Computed values

1. CdMgSi2P4 in I-4, tetragonal: PET-OMAD-S (machine-learned potential) formation energy per atom -0.31 eV per atom
2. Zr3HfLa4Ge4 in C2/m, monoclinic: GGA-PBEsol formation energy per atom -0.67 eV per atom
3. SnPbSi2CGe3 in Cm: SCAN+rVV10 formation energy per atom 0.36 eV per atom
4. monoclinic fergusonite NbLuO4: MACE-MPA-0 (machine-learned potential) formation energy per atom -3.30 eV per atom